DFT results

DFT-r2SCAN gives Zr(Al) in CuAu-I Ga0.5Al0.5As (ordered alloy) a dNN(Zr–As) at q = +1 of 2.60 Å, a displacement of Zr from the lattice site in charge state +1 of 0.03 Å, a dNN(Zr–As) at q = 0 of 2.61 Å and a displacement of Zr from the lattice site in charge state 0 of 0.05 Å.